First-principles data

Formula	Theory	Energy relative to the initial configuration [eV]
Si: silicon with 2 N and 1 H added, in charge state +1, structure d906ce	PBEsol	0.78